DFT results

Q: What does r2SCAN give for Ga substituting for Ti in TiSi2 (space group P3212) (1 in 9)?
A: The substitution energy is 3.61 eV.